With r2SCAN+rVV10, we obtain for a single Ag atom adsorbed on Cu(100) a closest Cu separation at the diffusion saddle point (lowest-barrier hop) of 2.47 Å, a saddle-point height over the outermost atom of the clean surface, lowest-energy hopping path of 2.04 Å, a Bader partial charge at the lowest-barrier hop's transition state of -0.01 e and an unsigned Hirshfeld spin moment of the adatom in the transition state for the easiest hop of 0.00 μB.